aluminum gallium arsenide (Al2GaAs3) (No. 119) was studied in DFT-PBEsol, where its mean atomic volume equals 23 A^3/atom.
Within DFT-PBE, the Li_Cd defect in α-CdSO4 (1 in 4) is found to have a lattice parameter a of 6.556 Å, a lattice parameter b of 4.793 Å, a unit cell dimension c of 4.869 Å, an average distance from the dopant site to its 6 nearest neighbors of 2.245 Å and a relative change in volume per atom of -2.190 %.
Within revPBE, the neutral V_Hf defect in hafnium zirconium nitride (HfZrN2) (No. 187) (36-atom cell) is found to have a D(E) averaged from about 0.4 eV below to about 0.4 eV above EF of 0.264 states/eV per atom.
Within DFT-PBEsol, Te (No. 123) is found to have a D(E) averaged from about 0.4 eV below to about 0.4 eV above EF of 0.570 states/eV per atom.
the hexagonal diamond Si (10-10) surface (No. 194) (13.3 Å film, hydrogen-capped) was studied in BLYP (remark: doubtful: it includes the strain energy of another functional's geometry), where its surface energy referenced to the bulk and molecular H2 equals 0.020 J m⁻².
Within DFT (LDA), the AlIn2P2Sb (010) surface (No. 44) (4.3 Å film) is found to have an IP of 4.7 eV.
A neutral Nb interstitial in SbNbO4 (Pna21) (48-atom cell) was studied in DFT-r2SCAN, where its largest host-atom relaxation distance equals 0.872 Å.
A sheet of WMoAs2I2 was studied in DFT-HSE06, where its calculated VBM–CBM gap equals 0.0 eV.